Calculated properties

Rb2ZrCl2Br4 [C2/m] by DD-RSH-CAM => calculated E_gap 5.7 eV
PbZn5S4Te2 [Cm] by PET-MAD-S 1.6 (machine-learned potential) => arithmetic mean of the Voigt and Reuss shear moduli 17.82 GPa, polycrystalline Young's modulus (Hill) 47.56 GPa, ν_H 0.335, v_L (polycrystal) 3.710 km s⁻¹, polycrystalline transverse sound velocity 1.849 km s⁻¹, θ_D from elastic constants 213.1 K
Ag4Al intermetallic [I4/m] by DFT-LDA => cell volume per atom 16 Å3/atom
FeSi-type PtAl, (111)-plane biaxial strain: -0.8% by CHGNet 0.3.0 (machine-learned potential) => E(ε) − E(0) 0.795 meV per atom, mean in-plane normal stress in the tension-positive convention -1.119 GPa
TiTaNbAl9 [Fmm2] by MACE-MPA-0 (machine-learned potential) => arithmetic mean of the Voigt and Reuss shear moduli 106.2 GPa, polycrystalline Young's modulus (Hill) 257.6 GPa, ν_H 0.213, v_L (polycrystal) 7.582 km s⁻¹, polycrystalline transverse sound velocity 4.576 km s⁻¹, θ_D from elastic constants 605.3 K
K2ThSnSe2S2 [P2/m] by DFT (PBEsol) => electron effective mass 0.75 m_e
copper niobium oxide (CuNb2O6) [P-1] by DFT (PBEsol) (remark: not the ground state; doubtful) => reciprocal of the direction-averaged inverse hole effective mass 1.163 m_e
scandium gallium aluminum nitride (ScGaAl2N4) [Pm], pressurized to 4 GPa by HSE06 hybrid DFT => calculated E_gap 4.5 eV
GeC [Iba2] by DFT (PBEsol) => electronic DOS in a window of about ±0.2 eV centered on the Fermi energy 0.033 states/eV per atom
Zr4O2SbS [P-6m2], at the lattice parameters of Zr4C2SbS by HSE06 hybrid DFT => calculated E_gap 0.0 eV
strontium calcium ruthenium selenide (Sr2CaRuSe6) [I4/m] by SevenNet-0 (machine-learned potential) => cell volume per atom 26 Å3/atom
cesium magnesium tin silicide (Cs4Mg2SnSi) [Amm2] by HSE06 hybrid DFT => calculated E_gap 0.7 eV